amorphous InGaZnO4, O atom (neighbours Zn at 1.93 Å (which has 5 O), Zn at 1.99 Å (4 O), In at 2.09 Å (6 O), Zn at 2.33 Å (5 O)), defect-free, quenched sample 5, 1 eV broadening, energy scale calibrated to ZnO's measured peak / r2SCAN with half a core hole (remark: such values missed their lab check; a learned potential made the glass) / leading-edge position of the O K-edge XAS at σ_abs = 0.25 Mb 531.66 eV / O K-edge XAS intensity-weighted average energy (IWAE, 528–548 eV) 538.66 eV / energy of the 1st of 3 peaks in the oxygen K-edge X-ray absorption spectrum 534.7 eV / O K-edge NEXAFS peak energy (2nd peak out of 3) 536.3 eV / hν at O K-edge XAS peak 3 of 3 541.0 eV